Simulation summary

## GdRu3B2 [P6/mmm]
r²SCAN results
largest atomic moment: 7.12 μB
magnetisation: 0.96 T
size of the spin polarisation at Fermi level: 18 %
lead of parallel spins over the best other order: 19 meV per magnetic atom

## CsNaTe [P4/nmm]
HSEsol results
calculated band gap: 2.83 eV

## BaMgGa [Pnma]
PBE results
volume: 30.2 Å³ per atom

## Eu2Bi2Te2S3 [P-3m1]
r2SCAN+U, with Eu²⁺ and U = 5 eV results
position of the lowest empty 4f level by r2SCAN+U: 9.7 eV
position of the highest filled 4f level by r2SCAN+U: -0.5 eV